Compound, Symmetry, Theory, avg. distance from Cu to its 4 NNs [Å], avg. distance from Li to its 4 NNs [Å]
Lu₄Ag₂LiCuS₈, Cm, DFT-PBEsol, 2.348, 2.403